DFT results

## ScTe5 in Cmcm, orthorhombic
r2SCAN+rVV10 results
layer spacing in the crystal: 7.64 Å
shortest contact between layers: 4.23 Å

## Nb5Se8 in C2/m, monoclinic
r2SCAN+rVV10 results
layer spacing in the crystal: 13.02 Å
shortest contact between layers: 3.58 Å

## Tc2O3Cl4 in C2/m, monoclinic
r2SCAN+rVV10 results
layer spacing in the crystal: 7.40 Å
shortest contact between layers: 3.53 Å

## TiTaTe4 in C2/m, monoclinic
r2SCAN+rVV10 results
layer spacing in the crystal: 6.78 Å
shortest contact between layers: 3.91 Å

## Ba6Pt2As in C2/m, monoclinic
r2SCAN+rVV10 results
layer spacing in the crystal: 7.57 Å
shortest contact between layers: 4.85 Å

## ScPSe4 in C2/m, monoclinic
r2SCAN+rVV10 results
layer spacing in the crystal: 6.62 Å
shortest contact between layers: 3.74 Å

## CoRhTe4 in P2/m, monoclinic
r2SCAN+rVV10 results
layer spacing in the crystal: 5.49 Å
shortest contact between layers: 3.52 Å

## CaSbTe2F in P4/nmm, tetragonal
r2SCAN+rVV10 results
layer spacing in the crystal: 15.17 Å
shortest contact between layers: 3.71 Å

## Nb3SeCl7 in P3m1
r2SCAN+rVV10 results
layer spacing in the crystal: 6.24 Å
shortest contact between layers: 3.42 Å

## C in R-3m, rhombohedral
r2SCAN+rVV10 results
layer spacing in the crystal: 3.35 Å
shortest contact between layers: 3.35 Å

## AsO2 in Pnma
r2SCAN+rVV10 results
layer spacing in the crystal: 4.23 Å
shortest contact between layers: 2.87 Å

## Ge2IrTe2Se2 in C2/m, monoclinic
r2SCAN+rVV10 results
layer spacing in the crystal: 7.77 Å
shortest contact between layers: 3.38 Å

## LiPH2Se2 in C2/m
r2SCAN+rVV10 results
layer spacing in the crystal: 6.16 Å
shortest contact between layers: 2.46 Å

## As2OS2 in P1
r2SCAN+rVV10 results
layer spacing in the crystal: 4.97 Å
shortest contact between layers: 3.22 Å

## La6C2N in C2/m, monoclinic
r2SCAN+rVV10 results
layer spacing in the crystal: 6.79 Å
shortest contact between layers: 4.14 Å

## NdTe2Se in Cmcm, orthorhombic
r2SCAN+rVV10 results
layer spacing in the crystal: 12.70 Å
shortest contact between layers: 4.31 Å

## LiSO3F in C2/m
r2SCAN+rVV10 results
layer spacing in the crystal: 4.64 Å
shortest contact between layers: 2.91 Å

## CoC4N2H4Cl2 in Cmmm, orthorhombic
r2SCAN+rVV10 results
layer spacing in the crystal: 6.01 Å
shortest contact between layers: 2.10 Å

## C12H20CuN12Na2O18 in P-1, triclinic
r2SCAN+rVV10 results
layer spacing in the crystal: 5.23 Å
shortest contact between layers: 1.70 Å

## Cd2BrCl3 in Pm
r2SCAN+rVV10 results
layer spacing in the crystal: 5.97 Å
shortest contact between layers: 3.70 Å

## Er(NO3)3 in P2_1/c, monoclinic
r2SCAN+rVV10 results
layer spacing in the crystal: 10.82 Å
shortest contact between layers: 2.88 Å

## C7H7AgO3S in P2_1/c, monoclinic
r2SCAN+rVV10 results
layer spacing in the crystal: 15.21 Å
shortest contact between layers: 2.33 Å

## C8H7CuO2S in Pc, monoclinic
r2SCAN+rVV10 results
layer spacing in the crystal: 19.07 Å
shortest contact between layers: 2.22 Å

## GaCl in C2/m, monoclinic
r2SCAN+rVV10 results
layer spacing in the crystal: 5.28 Å
shortest contact between layers: 3.30 Å

## Hg2OCl in C2/c
r2SCAN+rVV10 results
layer spacing in the crystal: 3.29 Å
shortest contact between layers: 2.94 Å

## Sr2NiGe in R3m
r2SCAN+rVV10 results
layer spacing in the crystal: 8.14 Å
shortest contact between layers: 4.73 Å

## C12H14N4O4Zn in C2/c, monoclinic
r2SCAN+rVV10 results
layer spacing in the crystal: 5.41 Å
shortest contact between layers: 2.20 Å

## Na2Sn2S3 in Cm, monoclinic
r2SCAN+rVV10 results
layer spacing in the crystal: 8.75 Å
shortest contact between layers: 3.36 Å

## C8H6Br2CdN4 in Cmcm, orthorhombic
r2SCAN+rVV10 results
layer spacing in the crystal: 5.93 Å
shortest contact between layers: 2.28 Å

## AuTa2Se6 in C2/m, monoclinic
r2SCAN+rVV10 results
layer spacing in the crystal: 6.21 Å
shortest contact between layers: 3.59 Å

## Ba4PN in P2/m, monoclinic
r2SCAN+rVV10 results
layer spacing in the crystal: 7.81 Å
shortest contact between layers: 5.16 Å

## Ba4PdAs in P2/m, monoclinic
r2SCAN+rVV10 results
layer spacing in the crystal: 7.76 Å
shortest contact between layers: 5.06 Å